Q: What does r²SCAN give for ordered Ba0.5Ca0.5ZrO3 in P4/mmm?
A: The volume is 14.4 A^3/atom.